Computed values

Task: estimate the r²SCAN+rVV10 result for Ga(NH3)F3 (Aem2).
Answer: m_dh* 13 m₀, effective DOS N_v (T = 300 K) 1.2e+21 per cm³ and energy separation between the two highest valence bands 0.00 eV

Q: What does r²SCAN+rVV10 give for YScSb2 (Pmmn)?
A: The first-neighbor distance r(Sc–Sb) is 2.93 Å and the first-neighbor distance r(Y–Sb) is 3.03 Å.